Crystal	Space group	System	Functional	Remark	Electron effective mass [m_e]
Pb2ZrTiO6	Pmm2	-2.25% biaxial strain in the (001) plane, other dimensions held	DFT-PBE	doubtful	0.95
CdZnTe2	R3m	-	GLLB-SC	-	0.10
In2GeSiO7	#8	-	DFT (r2SCAN)	-	0.32
ZnMgO2	#166	-	GLLB-SC	-	0.32
Ga5AlN6	P3m1	-	DFT-PBEsol	-	0.19
Al5N4As	#82	-	DFT-PBEsol	-	0.33
ZrAl2MgO6	#123	-	DFT-PBEsol	doubtful	0.66
AlInS3	#148	-	mBJ	-	0.21
InScN2	#12	-2.25% (001) biaxial strain	RPBE	-	0.42
TiSnPb2O6	#99	-	DFT (LDA)	doubtful	0.74
Y3GeN3O2	#42	lattice parameters set to La3GeN3O2 values	DFT-PBEsol	doubtful: a control may not isolate what it is meant to, or may not be quite as described	0.72
SnBaS2	#14	-1% axial strain in the [010] direction	DFT (r2SCAN)	-	0.72
TaPb2AlO6	#225	-	DFT-PBEsol	-	0.26
Y3In4N7	C2/m	-	DFT-PBEsol	-	0.16
InCu2ScO4	#164	-	DFT (r2SCAN)	-	0.52
Ni3MnCs4F12	#166	-	DFT (r2SCAN)	doubtful	8.10
CdPb3SSe3	#160	+1% (0001) biaxial strain	DFT-PBE	-	0.13
CdLu2Se4	#227	+1% (110) biaxial strain	DFT-PBEsol	-	0.13
SrSi6N8	#44	[001]–[100] shear strain: +3%	DFT-PBEsol	doubtful: the result may have an error that comes from the set-up or the analysis	1.59
NbHfNO3	#4	-1.5% equibiaxial strain in (001), other strain components zero	DFT (r2SCAN)	doubtful	2.11
Al3Sc4N7	#166	-4.5% equibiaxial strain in (0001), other strain components zero	DFT-PBEsol	doubtful: the gap is so narrow that the bands may be inverted	0.29
TiHfSiGeO8	#119	-	DFT-PBEsol	doubtful	2.84
NaSbSeTe	#156	-	mBJ	-	0.17
In2SeS	#164	+0.5% (0001) biaxial strain	PBE+D3(BJ)	-	0.10